Q: What does LAK on r²SCAN geometries give for an O atom (bonded to 1 In, 1 Ga and 1 Zn; 3.01 Å from the defect) at an O vacancy holding two H (charge 0; as two H on metals; the missing O was bonded to 1 In, 1 Ga and 1 Zn; nearest metals Ga at 1.9 Å, Zn at 2.3 Å, In at 2.5 Å, Ga at 2.8 Å and Ga at 3.1 Å) in amorphous InGaZnO4 (remark: such values missed their lab check; a learned potential made the glass; includes a lasting rearrangement of the glass)?
A: The ¹⁷O C_Q is -3.27 MHz.

Task: estimate the PBEsol + non-self-consistent spin-orbit coupling on rescaled r²SCAN geometries result for a free-standing 0.75 nm thick (101) film of Mo2N in I41/amd (12 atomic layers, both faces Mo-terminated and cut 0.94 Å above the next Mo/N layer, 300 K, current along [1-1-1]) (remark: not checked against measurements).
Answer: width-normalised ballistic conductance for a chemical potential shift of -0.2 eV 6.20 G₀/nm, width-normalised ballistic conductance for a chemical potential shift of -0.1 eV 5.14 G₀/nm, width-normalised ballistic conductance for a chemical potential shift of +0.1 eV 5.26 G₀/nm and width-normalised ballistic conductance for a chemical potential shift of +0.2 eV 4.40 G₀/nm

Q: What does r²SCAN+rVV10 give for the reaction Si-Si + H2O → Si-OH + H-Si of one molecule with one Si-Si bond in amorphous SiOₓ with x = 1.5 (modelled as Si44O66) (at one 2.42 Å bond picked for a low transition state and for a low product, with the attacked Si bonded to 2 O and 2 Si, and the leaving Si to 2 O and 2 Si at angles of 102°, 111° and 117° to the bond) (remark: the glass is a bond-switching model)?
A: The zero-point energy correction to the pre-reaction complex energy (relative to the free gas and the empty glass) is 0.10 eV, the ZPE correction to the barrier measured from the separated reactants (free gas and empty glass) is -0.05 eV and the ΔZPE of reaction (vs. free molecule + bare glass) is 0.06 eV.

Q: What does RPBE give for diffusion of Ru-site Nb via Ru vacancies in hcp elemental ruthenium in P6_3/mmc (path: the lowest for long-range travel) (remark: a rival form or path lies close; the same calculation in PBEsol missed its lab check)?
A: The minimum eigenvalue of ΔPij = Pij(saddle) − ⟨Pij(ground state)⟩, averaged over orientations, P being the elastic dipole tensor (positive for expansion) is 0.7 eV, the intermediate principal value of the saddle-point elastic dipole tensor relative to the orientation-averaged ground state (positive = expansive) is 6.2 eV and the largest principal value of the saddle-point elastic dipole tensor relative to the orientationally averaged ground-state dipole tensor (positive for lattice expansion) is 10.1 eV.

Q: What does r²SCAN+rVV10 give for 1H-MoS2 monolayer, free-standing, with two side-by-side S vacancies in the upper S plane and one Al atom (deposited from above, final relaxed position, 79 atoms in the periodic sheet)?
A: The HOMO energy relative to the vacuum level on the atom's side is -5.33 eV and the LUMO energy relative to the vacuum level on the atom's side is -4.86 eV.

Q: What does HSE06-D3(BJ)//r²SCAN+rVV10 give for the etch step (*Si)2(*SiF)Si• + CH2F2(g) → (*Si)2(*SiF)SiF + CH2F(g) (the dangling bond taking F from CH2F2) on F/Si(100)-(2×1) with F-Si-Si-F dimers (1.18 nm² surface cell) (remark: not checked against measurements)?
A: The energy of adsorption before reaction (negative = favourable) is -0.36 eV, the ΔE (separated reactants → separated products) is -0.37 eV, the final-state energy relative to the separated reactants (products still adsorbed) is -0.68 eV and the E_des of the gaseous product is 0.30 eV.

Task: estimate the DD-r²SCAN result for Sr on Hf's site in monoclinic HfO2 in P21/c (in its lowest form at each charge) (remark: not checked against measurements).
Answer: lowest principal elastic dipole moment at charge -2 and EF = Ev (positive sign: defect expands the lattice) 13.7 eV, intermediate principal value of the force dipole tensor (elastic dipole, positive for dilation of the crystal) in the -2 charge state, EF at the valence band top 18.9 eV and maximum eigenvalue of the elastic dipole tensor Pij for q = -2 and EF = E_VBM (positive = expansive) 27.7 eV

Task: estimate the harmonic transition-state theory on r²SCAN+rVV10//rev-vdW-DF2 result for the surface reaction COH(a) → CO(a) + H(a) on the N termination of ε-TaN(10-11) (remark: the same calculation in rev-vdW-DF2 missed its lab check on barriers).
Answer: lg(k_fwd/s⁻¹) at 200 °C 7.8, lg(k_fwd/s⁻¹) at 300 °C 8.7, lg(k_fwd/s⁻¹) at 400 °C 9.3 and log10 of the site-normalized backward rate constant in s⁻¹ at unit coverages, 300 °C -1.7

Task: estimate the harmonic transition-state theory on r²SCAN+rVV10//rev-vdW-DF2 result for the reaction CH3C(CH)NH* → CH3C(CH)N* + H* on Si-terminated CoSi2(111) (remark: the same calculation in rev-vdW-DF2 missed its lab check on barriers).
Answer: lg(k_fwd/s⁻¹) at 200 °C 1.9, lg(k_fwd/s⁻¹) at 300 °C 3.8, lg(k_fwd/s⁻¹) at 400 °C 5.2 and log10 of the site-normalized backward rate constant in s⁻¹ at unit coverages, 300 °C 5.0

Task: estimate the r²SCAN result for the Si vacancy on Nb/Si-terminated C40 NbSi2(11-20) (ideal cut, lowest-energy termination) (remark: not checked against measurements; its lowest form is Si vacancy plus Si on Nb's site plus Nb on Si's site; this ideal face wouldn't be stable in equilibrium).
Answer: Vineyard pre-exponential factor of the jump rate along [001] 32 THz and magnitude of the imaginary frequency at the saddle point, along [001] 2.1 THz

Task: estimate the optB88-vdW//rev-vdW-DF2 result for the surface reaction SiH3N(C(CH3)(NCH3))(CH3)(ads) → Me-amd(ads) + SiH3(ads) on Cu(111) (Me-amd: N,N'-dimethylacetamidinate) (remark: the same calculation in rev-vdW-DF2 missed its lab check; it probably has a faster way to split).
Answer: ETS − EIS, with the adsorbed reactant as initial state 0.44 eV and ETS − E(gas-phase reactant) -0.40 eV

Task: estimate the PBE0-D3(BJ)//ωB97X-D3(BJ) result for the gas-phase dissociative electron attachment e⁻ + HfCl4(NMe3) → HfCl4⁻ + NMe3 (remark: not checked against measurements).
Answer: thermochemical threshold at 0 K -0.10 eV